According to r2SCAN meta-GGA, GaMn3Ti2 [P63/mmc] has a quadrupole coupling size (Mn) of 25.2 MHz, a highest NQR line (Mn) of 7.08 MHz, a field gradient Vzz (Ga) of -5.15 ×10²¹ V/m², a field gradient's asymmetry (Ga) of 0.10, a quadrupole coupling size (Ga) of 21.3 MHz and a highest NQR line (Ga) of 10.7 MHz.

At the r2SCAN+U level, Ca2MnO4 [I4/mmm] shows a quadrupole coupling size (Mn) of 14.0 MHz and a highest NQR line (Mn) of 4.19 MHz.

According to r2SCAN+rVV10, CrCu2Te4 [I-42m] has a quadrupole coupling size (Cr) of 3.52 MHz, a highest NQR line (Cr) of 1.78 MHz, a field gradient Vzz (Te) of 9.52 ×10²¹ V/m² and a field gradient's asymmetry (Te) of 0.27.

At the r2SCAN meta-GGA level, ZrCu3Ga [P21/m] shows a quadrupole coupling size (Ga) of 18.1 MHz and a highest NQR line (Ga) of 10.1 MHz.

According to r2SCAN meta-GGA, Ga3ZnCu4La2 [P-4m2] has a quadrupole coupling size (Zn) of 6.53 MHz and a highest NQR line (Zn) of 1.96 MHz.

At the r2SCAN meta-GGA level, Ti2Mn2Ir2GaAl [C222] shows a quadrupole coupling size (Ga) of 6.55 MHz, a highest NQR line (Ga) of 3.28 MHz, a field gradient Vzz (Al) of -0.39 ×10²¹ V/m², a field gradient's asymmetry (Al) of 0.15, a quadrupole coupling size (Al) of 1.38 MHz and a highest NQR line (Al) of 0.413 MHz.

According to r2SCAN+rVV10, Cs6K3AlSb4 [P63/mmc] has a quadrupole coupling size (K) of 2.76 MHz, a highest NQR line (K) of 1.39 MHz, a field gradient Vzz (Al) of 4.22 ×10²¹ V/m², a field gradient's asymmetry (Al) of 0.00, a quadrupole coupling size (Al) of 15.0 MHz and a highest NQR line (Al) of 4.49 MHz.

According to r2SCAN meta-GGA, Sn2Pd2Mg2La [R-3m] has a quadrupole coupling size (Mg) of 3.83 MHz, a highest NQR line (Mg) of 1.15 MHz, a field gradient Vzz (Pd) of 1.63 ×10²¹ V/m², a field gradient's asymmetry (Pd) of 0.00, a quadrupole coupling size (Pd) of 26.1 MHz and a highest NQR line (Pd) of 7.83 MHz.

At the r2SCAN meta-GGA level, In3Cu2La3 [P-62m] shows a quadrupole coupling size (Cu) of 23.6 MHz, a highest NQR line (Cu) of 11.8 MHz, a field gradient Vzz (In) of -9.63 ×10²¹ V/m², a field gradient's asymmetry (In) of 0.14, a quadrupole coupling size (In) of 180 MHz and a highest NQR line (In) of 29.9 MHz.

According to r2SCAN meta-GGA, Ga2PtSc2 [P4/mbm] has a quadrupole coupling size (Ga) of 9.78 MHz and a highest NQR line (Ga) of 5.34 MHz.

At the r2SCAN+rVV10 level, RuN3H6OCl3 [P21/c] shows a quadrupole coupling size (O) of 5.01 MHz and a highest NQR line (O) of 1.50 MHz.

At the r2SCAN+rVV10 level, michenerite (PdBiTe) shows a quadrupole coupling size (Pd) of 11.8 MHz, a highest NQR line (Pd) of 3.54 MHz, a field gradient Vzz (Te) of 1.93 ×10²¹ V/m² and a field gradient's asymmetry (Te) of 0.00.

At the r2SCAN meta-GGA level, Al4Ca2Sr [Immm] shows a quadrupole coupling size (Ca) of 0.932 MHz and a highest NQR line (Ca) of 0.187 MHz.

At the r2SCAN+rVV10 level, PdRb2I2Cl4 [I4/mmm] shows a quadrupole coupling size (I) of 2000 MHz, a highest NQR line (I) of 600 MHz, a field gradient Vzz (Cl) of 19.4 ×10²¹ V/m², a field gradient's asymmetry (Cl) of 0.01, a quadrupole coupling size (Cl) of 38.4 MHz and a highest NQR line (Cl) of 19.2 MHz.

According to r2SCAN+U, CePbTlBr6 [P-31c] has a quadrupole coupling size (Br) of 82.0 MHz and a highest NQR line (Br) of 43.3 MHz.

According to r2SCAN meta-GGA, LaAu2Al4Si [P4/nmm] has a quadrupole coupling size (Al) of 5.28 MHz, a highest NQR line (Al) of 1.51 MHz, a field gradient Vzz (Si) of -0.75 ×10²¹ V/m² and a field gradient's asymmetry (Si) of 0.00.

At the r2SCAN meta-GGA level, Fe2Eu2LiN3 [C2/c] shows a quadrupole coupling size (Eu) of 277 MHz, a highest NQR line (Eu) of 77.4 MHz, a field gradient Vzz (Fe) of 8.90 ×10²¹ V/m² and a field gradient's asymmetry (Fe) of 0.67.

According to r2SCAN meta-GGA, MgAcIO6 [P312] has a quadrupole coupling size (O) of 8.70 MHz and a highest NQR line (O) of 2.61 MHz.

At the r2SCAN+rVV10 level, YbCaAsCl [R3m] shows a quadrupole coupling size (As) of 34.2 MHz, a highest NQR line (As) of 17.1 MHz, a field gradient Vzz (Cl) of -2.95 ×10²¹ V/m², a field gradient's asymmetry (Cl) of 0.00, a quadrupole coupling size (Cl) of 5.82 MHz and a highest NQR line (Cl) of 2.91 MHz.

At the r2SCAN meta-GGA level, NbCrPd14 [P4/mmm] shows a quadrupole coupling size (Cr) of 7.13 MHz and a highest NQR line (Cr) of 3.56 MHz.

According to r2SCAN meta-GGA, Ga2Cu [I4/mcm] has a quadrupole coupling size (Ga) of 13.5 MHz and a highest NQR line (Ga) of 7.20 MHz.

According to r2SCAN meta-GGA, AlNi12VTi2 [P-6m2] has a quadrupole coupling size (V) of 1.76 MHz, a highest NQR line (V) of 0.377 MHz, a field gradient Vzz (Al) of 0.39 ×10²¹ V/m², a field gradient's asymmetry (Al) of 0.00, a quadrupole coupling size (Al) of 1.39 MHz and a highest NQR line (Al) of 0.418 MHz.

According to r2SCAN meta-GGA, Ga2Cu5La [Immm] has a quadrupole coupling size (Ga) of 22.6 MHz and a highest NQR line (Ga) of 11.3 MHz.

According to r2SCAN meta-GGA, CuPd9Cr2 [P4/mmm] has a quadrupole coupling size (Cu) of 1.72 MHz and a highest NQR line (Cu) of 0.859 MHz.

According to r2SCAN meta-GGA, La2Pt3Al4Ge [P-4m2] has a quadrupole coupling size (Ge) of 69.5 MHz and a highest NQR line (Ge) of 11.6 MHz.

At the r2SCAN meta-GGA level, Zn3PdCa [Cmcm] shows a quadrupole coupling size (Pd) of 156 MHz and a highest NQR line (Pd) of 45.3 MHz.

At the r2SCAN meta-GGA level, UZnSrO5 [C2/c] shows a quadrupole coupling size (Zn) of 11.5 MHz, a highest NQR line (Zn) of 3.43 MHz, a field gradient Vzz (U) of -24.3 ×10²¹ V/m² and a field gradient's asymmetry (U) of 0.85.

At the r2SCAN meta-GGA level, Al3Pt4Ca2Ge [P-4m2] shows a quadrupole coupling size (Ge) of 10.2 MHz and a highest NQR line (Ge) of 1.71 MHz.

At the r2SCAN meta-GGA level, RuZr3S6 [R-3] shows a quadrupole coupling size (S) of 8.87 MHz and a highest NQR line (S) of 4.64 MHz.

At the r2SCAN meta-GGA level, Ti2Cr3Co [R-3m] shows a quadrupole coupling size (Cr) of 7.41 MHz, a highest NQR line (Cr) of 3.80 MHz, a field gradient Vzz (Co) of -5.27 ×10²¹ V/m², a field gradient's asymmetry (Co) of 0.70, a quadrupole coupling size (Co) of 53.5 MHz and a highest NQR line (Co) of 10.9 MHz.

At the r2SCAN meta-GGA level, NbLaCa2O6 [R3] shows a quadrupole coupling size (Nb) of 23.3 MHz and a highest NQR line (Nb) of 3.89 MHz.

At the r2SCAN meta-GGA level, In2Au4Ba [I4/mmm] shows a quadrupole coupling size (In) of 14.4 MHz and a highest NQR line (In) of 2.40 MHz.